Computed values

## Ge1 Lu1 Ni1 (Pnma), after r2SCAN structural relaxation, unit cell with b < a < c
HSE06 results
mean Fermi velocity v_F: 6.04 ×10⁵ m/s

## amorphous Ta2O5 with 4.7 OH per nm², bis(ethylcyclopentadienyl)ruthenium adsorbed, 1.27 nm² cell
HSE06-D3(BJ)//r2SCAN+rVV10 results
remark: not checked against measurements; one patch of a glass that a learned potential made; the slab has a lower form
molecular adsorption energy, E(surface + molecule) − E(surface) − E(molecule): -1.63 eV

## sinoite (Si2N2O), O_N–V_Si, charge 0, spin 1/2, about C1 symmetry, nucleus: N with 1 N at 1.39 Å and 2 Si at 1.79 to 1.89 Å, 1.39 Å from the atom with the most spin
r2SCAN on HSE06 geometries results
¹⁴N quadrupole coupling constant e²qQ/h: 4.51 MHz
spin density integrated over the atom's Voronoi cell: 0.324 electrons

## CH2C(CH)O adsorbed on Si-terminated NiSi2(111)
RPBE//rev-vdW-DF2 results
remark: the same calculation in rev-vdW-DF2 missed its lab check
reaction energy to form it from the gases CH4, H2O and H2: 4.45 eV

## atomic N/GaN(10-10), clean surface, coverage 1.01 per nm², reacted: N2 (with N from the surface, unbound)
rev-vdW-DF2//r2SCAN+rVV10 results
remark: not checked against measurements; other products may be lower
reactive chemisorption energy, gas-phase reference (negative = exothermic): -4.05 eV

## a-Si4O5N2, reaction Si-O + NH3 → Si-NH2 + H-O of one molecule with one Si-O bond, in the final state after cleaving one typical 1.62 Å bond of a 124° Si–O–Si bridge, attacked Si center with 3 O and 1 N ligands, leaving O linked to 2 Si
r2SCAN+rVV10 results
remark: a learned potential made the glass; other bonds change too; the attacked bond doesn't fully break
Si···O separation of the attacked centre and the leaving atom: 1.93 Å
Si(attacked)–N(molecule) distance: 1.81 Å
distance between the N of the molecule and the transferred H: 3.14 Å
internuclear distance r from the migrating H to the leaving-group O: 0.97 Å

## gaseous Al(OiPr)3, name: triisopropoxoaluminium
ωB97M-V//ωB97X-D3(BJ) results
Al 3p character of the excess-electron orbital in the relaxed anion: 43 %
Al 3s character of the excess-electron orbital in the relaxed anion: 29 %
O 2p character of the excess-electron orbital in the relaxed anion: 12 %
weight of the relaxed anion's excess-electron orbital outside the span of the occupied free-atom shells: 7 %
rms radius of the anion orbital holding the extra electron after geometry relaxation: 2.1 Å

## initially bare AlN(10-10), after adsorbing 6.5 H per nm², 0.93 nm² cell
r2SCAN+rVV10 results
broken back-bond count per simulation cell: 0.0

## Ba5 Pb3 (I4/mcm), r2SCAN lattice parameters and atomic positions
LAK results
remark: the structure isn't fully relaxed
(ρ₀λ)_a, constant mean free path: 92.0 ×10⁻¹⁶ Ω m²
c-axis ρ₀λ figure of merit in the constant-mean-free-path approximation: 252 ×10⁻¹⁶ Ω m²
resistivity-mean free path product ρλ in the constant-λ approximation (from the orientationally averaged conductivity): 117 ×10⁻¹⁶ Ω m²

## bare TiN(100) versus amorphous SiO2 with 4.1 OH per nm², initial uptake of W(CO)6 after the inhibitor (dimethylamino)trimethylsilane (100 Pa; a full layer wherever it stays), precursor at 10 Pa
transition-state theory on optB88-vdW//r2SCAN+rVV10 (no better than guessing on published processes) results
remark: r2SCAN+rVV10 missed its lab check on sticking probabilities; first steps on ideal surfaces, not a film's selectivity; one patch of a glass that a learned potential made; the limits are for a further step that takes 1 s or no time; the slab has a lower form; this approach missed its lab check on selectivity; uptake on SiO2 is rough
lower limit of log10 of the uptake rate on TiN(100) over that on SiO2 at 150 °C: 19.4
lower limit of log10 of the uptake rate on TiN(100) over that on SiO2 at 250 °C: 12.9
log10 of the TiN(100)/SiO2 uptake rate ratio, upper limit, at 150 °C: 21.9
log10 of the TiN(100)/SiO2 uptake rate ratio, upper limit, at 250 °C: 18.6

## N1 Ti1 (Fm-3m), cleavage along the (111) plane, cleavage between adjacent N and Ti planes spaced 1.22 Å apart
r²SCAN results
broken-bond density: 38.7 per nm²
longitudinal stiffness coefficient C_nnnn along the plane normal n: 542 GPa

## SiH3OC(CH3)(CHC(CH3)(O))/Rh(211)
rev-vdW-DF2 results
remark: this method missed its lab check on binding energies; a lower, chelated state may have been missed
harmonic Gibbs free energy of adsorption at 10 Pa and 200 °C: -0.96 eV
harmonic Gibbs free energy of adsorption at 10 Pa and 300 °C: -0.67 eV
harmonic Gibbs free energy of adsorption at 10 Pa and 400 °C: -0.37 eV

## H-free amorphous silicon oxycarbide with 9 at.% C (Si42C10O64 model), one HCl molecule
transition-state theory on PBE0-D3(BJ) on r2SCAN+rVV10 geometries results
remark: not checked against measurements; the glass is a bond-switching model; for the intact gas, which may also react with the glass; uncertain by an order of magnitude or more; a real film may be far more permeable; in some cells the top is approximate, as no saddle converged
base-10 logarithm of the dilute-gas permeability P in mol/(m s Pa) at 200 °C, median across 5 cells: -23.2
base-10 logarithm of the dilute-gas permeability P in mol/(m s Pa) at 400 °C, median across 5 cells: -21.0
base-10 logarithm of the dilute-gas permeability P in mol/(m s Pa) at 900 °C, median across 5 cells: -18.7

## the gas-phase reaction RuCp2 + Si(OH)(NH2)3 → Ru(OSi(NH2)3)Cp + CpH, second reactant: a molecular model of a silanol on nitride; surface modeled: silicon nitride
transition-state theory with Eckart tunneling on PW6B95-D3(BJ)//ωB97X-D3(BJ) results
remark: not checked against measurements; another of the model's groups binds in the highest saddle, which may lie too low; part of the path wasn't followed, so the barrier may be higher
log10(k_∞/cm³ molecule⁻¹ s⁻¹) at 100 °C: -40.4
log10(k_∞/cm³ molecule⁻¹ s⁻¹) at 200 °C: -35.1
log10(k_∞/cm³ molecule⁻¹ s⁻¹) at 300 °C: -31.6
log10(k_∞/cm³ molecule⁻¹ s⁻¹) at 400 °C: -29.2

## Cu (Fm-3m), pure shear stress on the (001) plane in the [100] direction
r²SCAN results
true shear stress τ at γ = 1.4%: 1.28 GPa
true shear stress τ at γ = 3.5%: 3.12 GPa
true shear stress τ at γ = 7%: 5.64 GPa
true shear stress τ at γ = 8.8%: 6.46 GPa
true shear stress τ at γ = 10.5%: 6.96 GPa
true shear stress τ at γ = 11.2%: 7.04 GPa

## gaseous Si(CH3)2(N(CH3)2)(NHNH2)
ωB97X-D3(BJ) results
magnitude of the dipole moment: 1.47 D